## NaAlTe₂ [P1̄, #2]
r2SCAN results
V/N: 32.7 Å3/atom

## TiVCo₂Sb₂ [I4̄2d, #122]
r2SCAN results
shear modulus G: 73 GPa
E: 188 GPa

## CaTiO₃ (101̄4) [R3̄, #148]
r2SCAN results
γ_surf: 1.00 J/m2

## BiO₂ [F4̄3m, #216]
r2SCAN results
crystal density: 9.28 g/cm^3
energy above the convex hull of competing phases: 107 meV atom⁻¹
atomization energy per atom: 3.65 eV/atom

## YCrMoO₆ [P1, #1]
r2SCAN results
remark: the magnetic order is undecided
total magnetic moment per atom: 0.33 μB/atom

## Ti₄V₄Fe₁₄NiBeSi₈ [F4̄3m, #216]
r2SCAN results
V/N: 11.3 Å3/atom

## Zn₄Si [R3̄m, #166]
r2SCAN results
rms Fermi velocity: 13.53 10⁵ m/s
intraband plasma frequency for a-axis polarisation: 8.98 eV
ωp (E ∥ b): 8.98 eV
ωp,c: 10.15 eV

## YW₄C₄ (100) [I4/m, #87]
r2SCAN results
γ_surf: 2.30 J/m2

## Cs₂Te₂ [Pbam, #55], temperature: 600, bands: hse06, doping: 21
r²SCAN's bands fitted to HSE06's (with spin-orbit coupling) results
signed HSE06+SOC energy gap of the underlying bands (negative = overlap): 1.74 eV

## CeTa₃S₆ [P6₃22, #182]
HSE06 results
calculated bandgap: 1.13 eV

## CsFe4Te4 [Cmmm]
r²SCAN, harmonic results
minimum optical phonon frequency at q = 0 (r2SCAN, imaginary given as negative): -75 1/cm
r2SCAN frequency of the highest-lying Γ phonon before the LO-TO correction: 251 1/cm
DFT (r2SCAN) frequency of the lowest-lying period-doubling lattice mode (imaginary taken as negative): -80 1/cm
most negative vibrational frequency with the r2SCAN meta-GGA (0 if all frequencies are real): -80 1/cm
upper limit of the r2SCAN phonon spectrum: 251 1/cm

## Ru₂ZrSi [Fm3̄m, #225], temperature: 900, bands: hse06, carriers: holes, doping: 19
perturbation theory (r²SCAN) results
ε∞ (AMSET input): 27.5

## Ca₃Pd₂O₆ [C2/c, #15], gap: G0W0, wavelength: 193, period: 100, width: 30, height: 150
r²SCAN with the gap of G0W0 from r²SCAN, with independent particles results
film n at 193 nm: 2.24
193 nm k value of the film: 1.05

## zinc-blende InSb [F-43m]
HSE06 with spin-orbit coupling results
HSE06 direct–fundamental gap difference including SOC: 0.00 eV
spin–orbit lowering of the HSE06 gap Eg: 0.27 eV

## KNbS₂ [R3m, #160]
r²SCAN+rVV10 results
shear modulus G: 51 GPa
E: 127 GPa

## FeO [I4̄m2, #119], double counting: following, bands: pbesol, kelvin: 600, wavelength: 633
PBEsol+DMFT at 600 K with no U on the anions, paramagnetic, from the conductivity under 0.5 eV results
remark: as a metal, which may be false
DMFT plasma frequency from the optical conductivity below 0.5 eV: 1.07 eV

## Ba₃Nb₅O₁₄N [Pc, #7]
r²SCANh results
V/N: 14.1 Å3/atom

## Ba2TaW3N9 [P63/m]
r2SCAN results
total magnetic moment per atom: 0.00 μB/atom

## TiPt₆Sn [I4/mmm, #139]
isotropic Eliashberg theory in r²SCAN results
isotropic Eliashberg Tc (r2SCAN): 0.0 K

## ScNbC2 [R-3m]
PBEsol results
total magnetic moment per atom: 0.00 μB/atom

## L21 Co₂NbSn
r2SCAN results
calculated bandgap: 0.00 eV

## LiFeAs [P4/nmm]
r2SCAN results
E_f: -0.49 eV/atom

## CuCdAlTe₃ [Cm, #8]
Boltzmann equation in r²SCAN+rVV10 results
r2SCAN BTE coherent share of κ_lat at 300 K: 0.98 %
max-to-min anisotropy ratio of the phonon thermal conductivity at 300 K from r²SCAN BTE calculations: 1.27
lowest principal lattice thermal conductivity at 300 K from the phonon Boltzmann equation with r2SCAN force constants: 5.00 W/mK
mean relative phonon linewidth at 300 K (BTE, r2SCAN): 1.46 %
mean κ_lat at T = 300 K obtained by solving the phonon Boltzmann equation with r2SCAN force constants: 5.54 W/mK

## Cd₂GaF₇ [P2₁/c, #14]
HSE06 with spin-orbit coupling where it matters, at 300 K results
density of states effective mass for electrons mde with the HSE06 hybrid functional: 0.43 mₑ